Simulation summary

Formula  Symmetry  Case  Functional  Remark  Marcus electron-capture barrier, q = +1 [eV]
monoclinic hafnia  #14  oxygen-site arsenic (As_{O}), 3-coordinate O site, mean O–Hf bond length 2.08 Å, spin-only moments 0 μB (charge +1) and 1 μB (charge 0)  DD-r2SCAN  it has rearranged away from the named sites; a lower electronic state was found; one charge is never the lowest (negative U); such barriers missed their lab check, and real ones can be far lower  0.08